Calculated properties

r2SCAN meta-GGA predicts that Mg2LaSr (space group P4/mmm) has an electric field gradient (EFG) Vzz at strontium nuclei of 2.73 ×10²¹ V/m², a strontium electric field gradient (EFG) asymmetry parameter of 0.00, a size of the Sr NMR quadrupolar coupling CQ of 20.1 MHz, a frequency of the uppermost Sr NQR line of 3.36 MHz, an electric field gradient (EFG) Vzz at lanthanum nuclei of -3.05 ×10²¹ V/m² and a lanthanum electric field gradient (EFG) asymmetry parameter of 0.00.

r2SCAN+rVV10 predicts that OsOF4 (space group P21/c) has a nearest-neighbour bond length d(Os–O) of 1.64 Å and a nearest-neighbour bond length d(Os–F) of 1.85 Å.

r2SCAN+rVV10 gives C22H17P (space group P2_1) an electron density-of-states effective mass of 7.2 m0, an effective DOS Nc (T = 300 K) of 4.8e+20 cm^-3, an energy separation to the next conduction band of 0.00 eV, a hole effective mass of 12 m0, a hole DOS mass mdh of 8.1 m0 and a NV (300 K) of 5.7e+20 cm^-3.

r2SCAN meta-GGA gives Al2Pd7Sr3 (space group R-3m) a Fermi-level DOS projected onto Sr 4d orbitals (per eV per Sr atom) of 0.31, a Fermi-level DOS projected onto Pd 4d orbitals (per eV per Pd atom) of 0.17 and a Fermi-level DOS projected onto Al 3p orbitals (per eV per Al atom) of 0.49.

HSE06 hybrid DFT gives Mn5(HAsO4)2(AsO4)2·10H2O (space group P-1) a largest sphere-integrated Mn moment magnitude of 4.32 Bohr magnetons.

r2SCAN + SOC predicts that AgCs2SbBr6 double perovskite has a SOC-induced valence-band spin splitting of 0.00 meV, a coefficient α of the SOC-induced valence-band spin splitting of 0.00 eV Å, a spin splitting of the conduction band of 0.00 meV and a spin-splitting parameter α of the conduction band of 0.00 eV Å.

r2SCAN meta-GGA predicts that barysilite-type Pb3Si2O7 has a bulk elastic modulus of 30 GPa.

r2SCAN meta-GGA gives Pd2LaSb (space group R-3m) an imaginary part of the dielectric constant due to interband transitions at 3 eV of 9.4 and an imaginary part of the dielectric constant due to interband transitions at 5 eV of 8.4.